Calculated properties

According to HSE06 on r2SCAN geometries, an O atom (bonded to 1 In and 2 Ga at 1.85 to 2.15 Å) in a-InGaZnO<sub>4</sub> (low density, 4.75 g/cc) (defect-free, quenched sample 5) (remark: such values missed their lab check; a learned potential made the glass) has a quadrupole coupling C_Q of ¹⁷O of 5.52 MHz.